Relaxed structures from a DFT study of SiH2CH3 adsorbed on Ru/Si-terminated CsCl-type RuSi(110) precovered with 12.3 F per nm²

They can include metastable forms and reference structures, such as a clean host or a free molecule. Learned potentials proposed many of the starting structures, and made any amorphous part.

A slab (CF12H5Ru32Si33), relaxed in rev-vdW-DF2 with the first 32 atoms held:
83
Lattice="10.1525 0 0 -3.3842 9.5719 0 0 0 25" pbc="T T F"
Ru 0.846 1.196 6
Si 3.384 1.196 6
Ru 5.922 1.196 6
Si 8.46 1.196 6
Si 0 3.59 6
Ru 2.538 3.59 6
Si 5.076 3.59 6
Ru 7.614 3.59 6
Ru -0.846 5.982 6
Si 1.692 5.982 6
Ru 4.23 5.982 6
Si 6.768 5.982 6
Si -1.692 8.375 6
Ru 0.846 8.375 6
Si 3.384 8.375 6
Ru 5.922 8.375 6
Si 0 0 8.072
Ru 2.538 0 8.072
Si 5.076 0 8.072
Ru 7.614 0 8.072
Ru -0.846 2.393 8.072
Si 1.692 2.393 8.072
Ru 4.23 2.393 8.072
Si 6.768 2.393 8.072
Si -1.692 4.786 8.072
Ru 0.846 4.786 8.072
Si 3.384 4.786 8.072
Ru 5.922 4.786 8.072
Ru -2.538 7.179 8.072
Si 0 7.179 8.072
Ru 2.538 7.179 8.072
Si 5.076 7.179 8.072
Ru 0.858 1.218 9.958
Ru 5.916 1.223 9.992
Ru 0.835 8.374 10.042
Ru 5.939 8.394 10.041
Si 8.448 1.197 10.132
Ru 2.615 3.609 10.05
Ru 7.55 3.62 10.108
Ru -0.872 5.936 10.051
Ru 4.235 5.99 10.053
Si 3.394 8.342 10.145
Si 3.346 1.159 10.185
Si 0.051 3.585 10.176
Si 5.088 3.555 10.174
Si -1.667 8.352 10.185
Si 1.613 6.018 10.272
Si 6.699 6.015 10.282
Ru -0.779 2.329 12.001
Ru 4.136 9.553 11.977
Ru 2.311 0.112 12.056
Si 3.436 4.857 12.086
Ru -2.449 7.143 12.079
Ru 4.297 2.228 12.199
Ru 0.998 4.619 12.15
Ru 2.449 7.231 12.165
Ru 5.872 4.658 12.304
Si 6.835 2.361 12.371
Si -1.64 4.747 12.413
Si 6.617 9.511 12.395
Si 1.718 2.36 12.73
Si 1.469 9.421 12.968
H 4.156 2.074 13.867
F 7.598 2.155 13.852
F -1.576 4.58 14.045
Si 1.04 6.666 14.003
F -0.546 6.976 13.985
F 0.168 9.304 14.043
F 6.236 9.549 13.993
F 6.012 0.074 14.139
Si 5.849 6.21 14.121
F 4.565 7.218 14.075
F 1.499 2.243 14.344
Si 4.93 3.557 14.346
F 7.127 7.241 14.263
F 0.954 5.045 14.383
H 5.928 2.871 15.198
H 3.252 5.22 15.299
F 1.583 7.214 15.404
H 2.73 3.536 15.536
C 3.598 4.202 15.507
F 5.889 5.722 15.657
H 4.072 4.219 16.498

A slab (CF12H5Ru32Si33), relaxed in rev-vdW-DF2 with the first 32 atoms held:
83
Lattice="10.1525 0 0 -3.3842 9.5719 0 0 0 25" pbc="T T F"
Ru 0.846 1.196 6
Si 3.384 1.196 6
Ru 5.922 1.196 6
Si 8.46 1.196 6
Si 0 3.59 6
Ru 2.538 3.59 6
Si 5.076 3.59 6
Ru 7.614 3.59 6
Ru -0.846 5.982 6
Si 1.692 5.982 6
Ru 4.23 5.982 6
Si 6.768 5.982 6
Si -1.692 8.375 6
Ru 0.846 8.375 6
Si 3.384 8.375 6
Ru 5.922 8.375 6
Si 0 0 8.072
Ru 2.538 0 8.072
Si 5.076 0 8.072
Ru 7.614 0 8.072
Ru -0.846 2.393 8.072
Si 1.692 2.393 8.072
Ru 4.23 2.393 8.072
Si 6.768 2.393 8.072
Si -1.692 4.786 8.072
Ru 0.846 4.786 8.072
Si 3.384 4.786 8.072
Ru 5.922 4.786 8.072
Ru -2.538 7.179 8.072
Si 0 7.179 8.072
Ru 2.538 7.179 8.072
Si 5.076 7.179 8.072
Ru 0.871 1.209 9.976
Ru 5.904 1.218 10.003
Ru 2.603 3.602 10.027
Ru 4.214 5.993 10.038
Ru 5.92 8.38 10.027
Si 8.482 1.151 10.142
Si 5.067 3.551 10.141
Ru 7.559 3.602 10.136
Ru -0.878 5.915 10.068
Ru 0.807 8.364 10.051
Si 3.367 8.355 10.143
Si 3.352 1.167 10.152
Si 0.043 3.554 10.185
Si 1.608 5.989 10.245
Si 6.707 6.026 10.221
Si -1.715 8.352 10.269
Ru -0.798 2.298 12
Ru 4.102 9.564 11.971
Ru 2.328 0.114 12.132
Ru 1.022 4.576 12.138
Si 3.428 4.842 12.062
Ru 2.413 7.194 12.135
Ru 4.24 2.271 12.189
Si 6.729 2.32 12.243
Ru 5.835 4.658 12.195
Ru 7.615 7.062 12.184
Si -1.589 4.706 12.263
Si 1.638 2.284 12.789
Si 1.477 9.433 12.865
Si -2.835 8.988 13.537
F 9.235 0.177 13.69
F 7.497 2.231 13.733
Si 5.864 6.524 13.657
F 4.428 7.363 13.731
H 4.235 2.204 13.893
F -1.606 4.556 13.898
F -0.627 6.965 13.947
F 6.088 0.083 13.993
Si 0.977 6.668 13.965
F 0.262 9.306 14.039
Si 4.968 3.734 14.295
F 1.483 2.338 14.42
F 0.904 5.055 14.368
H 3.28 5.444 15.126
F -2.411 8.953 15.077
H 5.992 3.113 15.17
F 6.145 6.375 15.236
F 1.498 7.24 15.366
C 3.706 4.491 15.458
H 2.882 3.794 15.664
H 4.247 4.685 16.396

A slab (CF12H5Ru32Si33), relaxed in rev-vdW-DF2 with the first 32 atoms held:
83
Lattice="10.1525 0 0 -3.3842 9.5719 0 0 0 25" pbc="T T F"
Ru 0.846 1.196 6
Si 3.384 1.196 6
Ru 5.922 1.196 6
Si 8.46 1.196 6
Si 0 3.59 6
Ru 2.538 3.59 6
Si 5.076 3.59 6
Ru 7.614 3.59 6
Ru -0.846 5.982 6
Si 1.692 5.982 6
Ru 4.23 5.982 6
Si 6.768 5.982 6
Si -1.692 8.375 6
Ru 0.846 8.375 6
Si 3.384 8.375 6
Ru 5.922 8.375 6
Si 0 0 8.072
Ru 2.538 0 8.072
Si 5.076 0 8.072
Ru 7.614 0 8.072
Ru -0.846 2.393 8.072
Si 1.692 2.393 8.072
Ru 4.23 2.393 8.072
Si 6.768 2.393 8.072
Si -1.692 4.786 8.072
Ru 0.846 4.786 8.072
Si 3.384 4.786 8.072
Ru 5.922 4.786 8.072
Ru -2.538 7.179 8.072
Si 0 7.179 8.072
Ru 2.538 7.179 8.072
Si 5.076 7.179 8.072
Ru 0.819 1.161 10.033
Ru 5.937 1.19 9.956
Ru 7.64 3.685 10.017
Ru 0.824 8.338 9.988
Ru 5.897 8.363 10.033
Ru 2.546 3.565 10.07
Ru 4.207 5.949 10.068
Si -1.666 8.398 10.115
Si 3.437 1.225 10.181
Si 8.388 1.198 10.156
Si 5.178 3.54 10.212
Si 1.713 5.954 10.184
Si 3.365 8.327 10.214
Si 0.051 3.533 10.271
Ru -0.707 5.923 10.322
Si 6.681 6.021 10.265
Ru 2.593 0.071 12.014
Ru 9.116 2.383 12.032
Si 3.455 4.712 12.042
Ru 4.086 9.565 12.04
Ru 4.523 2.251 12.102
Ru 7.587 7.252 12.113
Si 8.416 4.71 12.224
Ru 5.923 4.792 12.154
Ru 2.316 7.202 12.19
Si -0.008 7.388 12.224
Si 6.727 9.532 12.169
Ru 1.117 4.507 12.449
Si 1.638 9.493 12.812
Si 6.814 2.367 13.057
F 9.865 0.718 13.666
F -0.975 4.834 13.729
F -0.771 7.293 13.733
F 2.011 1.265 13.811
H 2.929 7.25 13.789
Si 1.986 2.925 13.981
Si 6.173 7.31 14.024
F 4.867 8.288 14.11
F 6.62 3.623 14.158
F 7.146 1.264 14.257
F 3.626 2.932 14.263
Si 2.07 5.881 14.306
F 1.395 9.5 14.425
F 5.487 5.902 14.456
H 3.294 5.285 14.905
F 7.032 7.703 15.311
F 1.36 3.034 15.453
H -0.019 5.867 15.696
C 0.96 6.358 15.741
H 0.804 7.445 15.756
H 1.477 6.045 16.66

A slab (CF12H5Ru32Si33), relaxed in rev-vdW-DF2 with the first 32 atoms held:
83
Lattice="10.1525 0 0 -3.3842 9.5719 0 0 0 25" pbc="T T F"
Ru 0.846 1.196 6
Si 3.384 1.196 6
Ru 5.922 1.196 6
Si 8.46 1.196 6
Si 0 3.59 6
Ru 2.538 3.59 6
Si 5.076 3.59 6
Ru 7.614 3.59 6
Ru -0.846 5.982 6
Si 1.692 5.982 6
Ru 4.23 5.982 6
Si 6.768 5.982 6
Si -1.692 8.375 6
Ru 0.846 8.375 6
Si 3.384 8.375 6
Ru 5.922 8.375 6
Si 0 0 8.072
Ru 2.538 0 8.072
Si 5.076 0 8.072
Ru 7.614 0 8.072
Ru -0.846 2.393 8.072
Si 1.692 2.393 8.072
Ru 4.23 2.393 8.072
Si 6.768 2.393 8.072
Si -1.692 4.786 8.072
Ru 0.846 4.786 8.072
Si 3.384 4.786 8.072
Ru 5.922 4.786 8.072
Ru -2.538 7.179 8.072
Si 0 7.179 8.072
Ru 2.538 7.179 8.072
Si 5.076 7.179 8.072
Ru 5.919 1.195 9.921
Ru 0.826 1.17 10.05
Ru 7.631 3.675 10.021
Ru 0.828 8.319 9.997
Si 8.383 1.197 10.15
Ru 2.583 3.543 10.088
Ru 4.204 5.96 10.069
Si -1.647 8.361 10.103
Ru 5.879 8.407 10.1
Si 3.427 1.203 10.184
Si 5.147 3.519 10.22
Si 1.717 5.939 10.176
Si 3.365 8.315 10.222
Si 0.032 3.511 10.294
Ru -0.689 5.89 10.329
Si 6.651 6 10.254
Ru 2.638 0.028 12.026
Ru 7.124 0.168 12.05
Ru 4.695 2.094 12.137
Ru 9.057 2.326 12.063
Si 3.45 4.744 12.056
Ru 5.876 4.757 12.146
Ru 7.605 7.18 12.101
Si -3.236 9.458 12.074
Si 8.408 4.646 12.182
Ru 2.326 7.169 12.218
Si 0.008 7.338 12.237
Ru 1.134 4.454 12.46
Si 1.579 9.385 13.004
Si 6.874 2.326 13.324
F 9.81 0.676 13.482
F -0.953 4.731 13.684
F -0.765 7.18 13.736
F 1.98 1.222 13.827
H 2.906 7.221 13.829
Si 2.015 2.881 13.987
Si 6.163 7.372 13.996
F 4.847 8.334 13.999
F 3.656 2.863 14.237
F 6.579 3.75 14.162
Si 2.08 5.816 14.318
F 5.504 5.999 14.539
F 1.36 9.405 14.613
F 7.201 1.478 14.677
H 3.319 5.231 14.901
F 7.024 7.888 15.241
F 1.418 3.006 15.471
H -0.011 5.741 15.695
C 0.959 6.248 15.758
H 0.785 7.331 15.8
H 1.476 5.919 16.671

A slab (F12Ru32Si32), relaxed in rev-vdW-DF2 with the first 32 atoms held:
76
Lattice="10.1525 0 0 -3.3842 9.5719 0 0 0 25" pbc="T T F"
Ru 0.846 1.196 6
Si 3.384 1.196 6
Ru 5.922 1.196 6
Si 8.46 1.196 6
Si 0 3.59 6
Ru 2.538 3.59 6
Si 5.076 3.59 6
Ru 7.614 3.59 6
Ru -0.846 5.982 6
Si 1.692 5.982 6
Ru 4.23 5.982 6
Si 6.768 5.982 6
Si -1.692 8.375 6
Ru 0.846 8.375 6
Si 3.384 8.375 6
Ru 5.922 8.375 6
Si 0 0 8.072
Ru 2.538 0 8.072
Si 5.076 0 8.072
Ru 7.614 0 8.072
Ru -0.846 2.393 8.072
Si 1.692 2.393 8.072
Ru 4.23 2.393 8.072
Si 6.768 2.393 8.072
Si -1.692 4.786 8.072
Ru 0.846 4.786 8.072
Si 3.384 4.786 8.072
Ru 5.922 4.786 8.072
Ru -2.538 7.179 8.072
Si 0 7.179 8.072
Ru 2.538 7.179 8.072
Si 5.076 7.179 8.072
Ru 0.867 1.187 9.98
Ru 5.91 1.236 10.009
Ru 2.545 3.626 9.97
Ru 4.219 5.977 10.05
Ru 5.917 8.377 10.035
Si 3.369 1.217 10.148
Si 5.069 3.581 10.093
Ru 7.638 3.591 10.092
Ru -0.861 5.939 10.068
Ru 0.839 8.394 10.079
Si 8.492 1.14 10.169
Si 0.028 3.534 10.185
Si 1.62 5.979 10.242
Si 3.367 8.338 10.153
Si 6.722 6.035 10.252
Si -1.708 8.346 10.262
Ru 7.413 0.016 11.978
Ru 9.304 2.305 12.05
Ru 4.106 2.483 12.023
Ru 2.385 0.132 12.108
Si 6.703 2.344 12.14
Ru 1.039 4.527 12.126
Ru 5.913 4.736 12.09
Si -1.541 4.726 12.242
Si 3.511 4.823 12.159
Ru -2.469 7.105 12.214
Ru 2.483 7.08 12.162
Si 1.293 9.031 12.742
Si 1.63 2.26 12.794
Si -2.799 9.035 13.545
Si 5.828 6.604 13.556
F 4.455 7.567 13.611
F 5.811 0.3 13.662
F 9.333 0.347 13.708
F 6.541 2.73 13.755
F 8.529 4.423 13.862
Si 1.11 6.523 14.04
F -0.499 6.804 14.036
F 0.181 9.208 14.006
F 1.554 2.298 14.423
F 1.067 4.923 14.436
F 5.943 6.262 15.115
F -2.38 8.95 15.082
F 1.652 7.16 15.401
